Simulation summary

elementary step *CH₃C(O)CHC(CH₂)O → *CH₂C(O)CHC(CH₂)O + *H on the Ni/Si-terminated (010) facet of NiSi in the cell setting with b < a < c | r²SCAN+rVV10//rev-vdW-DF2 (remark: not checked against measurements) | reaction energy (each species adsorbed separately): -0.04 eV